DFT results

crystal  symmetry  system  theory  remark  result
amorphous In-Zn oxide (In:Zn = 5:1)  -  O atom (neighbours In at 2.15 Å (which has 5 O), In at 2.19 Å (5 O), In at 2.23 Å (5 O), In at 2.62 Å (5 O); 1.94 Å from the defect) at an O vacancy (charge 0; the missing O was bonded to 4 In; nearest metals In at 2.0 Å, In at 2.1 Å, In at 2.3 Å, In at 2.4 Å and In at 3.5 Å), 1 eV broadening, energy scale calibrated to ZnO's measured peak  LAK with a full core hole on r²SCAN geometries  such values missed their lab check; a learned potential made the glass; it may ionize in a larger cell  onset of the O K-edge absorption (where the cross-section reaches 0.25 Mb) 530.81 eV; centroid of the O K-edge absorption (over 528 to 548 eV) 537.69 eV; peak energy of the O K-edge absorption (1st of 2 peaks) 532.8 eV; peak energy of the O K-edge absorption (2nd of 2 peaks) 538.1 eV
nickel monosilicide  #62  vacancy-mediated migration of Ir, from Ir_Si plus V_Si, ground-state pair has Ir moved to the Ni sublattice, lattice parameters b < a < c  RPBE on r²SCAN geometries  the same calculation in r2SCAN missed its lab check  activation energy of diffusion at a fixed vacancy concentration 0.50 eV
a-In-Ga-O (cation ratio In:Ga = 1:2)  -  Ga atom (bonded to 5 O at 1.85 to 2.04 Å), melt-quench model no. 6, without defects  r²SCAN  such values missed their lab check; a learned potential made the glass  quadrupole coupling C_Q of ⁷¹Ga 12.6 MHz; field-gradient asymmetry η 0.88
amorphous indium gallium zinc oxide with an atomic ratio of In:Ga:Zn = 1:2:1  -  Ga atom (bonded to 4 O; 3.90 Å from the defect) at an O vacancy holding one H (charge -1; as H on metal; the missing O was bonded to 1 In and 2 Ga; nearest metals Ga at 1.9 Å, Ga at 1.9 Å, Zn at 3.0 Å, Ga at 3.1 Å and Ga at 3.2 Å)  HSE06 on r²SCAN geometries  such values missed their lab check; a learned potential made the glass; it may ionize in a larger cell; metals trap two of the electrons, and in HSE06 such forms are almost never as stable as charge +1; includes a lasting rearrangement of the glass  quadrupole coupling C_Q of ⁷¹Ga 12.2 MHz
initially bare ZrN(100), after replacing 2.4 N per nm² by 3 Cl each  -  removal of one surface atom as ZrCl4(g), 0.84 nm² cell  r²SCAN+rVV10  not checked against measurements; an upper bound  removal energy (at the easiest site found, with any ligands taken from the surface) 5.85 eV
substitutional Se on one S site with an adjacent S vacancy on the opposite side of free-standing monolayer 2H-WS2  -  -  HSE  such values missed their lab check  transition level above valence band (0/-1) 2.01 eV; transition level below conduction band (0/-1) 0.35 eV; transition level relative to the vacuum level (0/-1) -4.10 eV
one Ag atom incorporated in the a-SiC:H network with 42% H  -  net charge -1, Fermi energy at midgap, cell average over ground-state sites  DD-PBE0 on r²SCAN geometries  not checked against measurements; the glass is a bond-switching model  solution energy (against a free Ag atom) -0.19 eV
HfZrO4  Pc  La on Hf's site next to a vacancy of O, polar orthorhombic phase, Hf and Zr in alternate (001) planes, charge 0, spin 1/2, on the O site with 2 Hf and 1 Zr at a mean 2.11 Å, about C1 symmetry, nucleus: Zr with 7 O at 2.04 to 2.27 Å, 3.53 Å from the atom with the most spin  r²SCAN on HSE06 geometries  the isotropic part lacks core polarization; in a test radical the isotropic part was over 25% off the all-electron value  axial ⁹¹Zr hyperfine coupling b (A∥ = a + 2b) -0.67 MHz
the reaction SiBr2I2* → SiBr2I* + I* on Si-terminated TiSi(210) (axes b < c < a)  -  -  rev-vdW-DF2  this method missed its lab check; an adsorbate has partly split; it probably has a faster way to split; no saddle, as the path falls straight to the products; further bonds break past the saddle  energy of the proposed path's top above the adsorbed reactant 0.03 eV
rutile GeO2(110) fluorinated to 5.6 terminal F and 5.6 bridging F per nm²  -  etch step *GeF + *O + HF(g) + HF(g) → *GeF-F + *O-H + HF(g) (HF splitting its H-F bond over GeF and O, with a second HF as the proton's relay), periodic slab with a lateral area of 1.07 nm²  r²SCAN+rVV10  other bonds change too; sensitive to the slab's thickness  change in the cell's outward dipole (at the transition state, from the surface before the step) 0.20 e Å
ordered In0.25Al0.75P  #215  Cr-on-Al substitution (Cr_Al), alloy with ordered site occupancies  HSE  this method missed its lab check on levels  zero phonon line (hole capture at charge -1) 1.27 eV; relaxation energy (hole capture at charge -1) 0.21 eV; mean phonon energy (hole capture at charge -1) 36 meV; lower bound on the Huang Rhys factor (hole capture at charge -1) 5.7; classical barrier to nonradiative capture (hole capture at charge -1) 1.37 eV; emission peak if radiative (hole capture at charge -1) 1.06 eV
bixbyite In2O3  Ia-3  Na on In's site, charge -2, S6 symmetry, local vibrational mode: the only one, 2-fold degenerate, in a phonon gap  PBEsol at r²SCAN's lattice  its lab check passed, but had no case like this; may lie within the host's longitudinal optical band  harmonic wavenumber 262 cm-1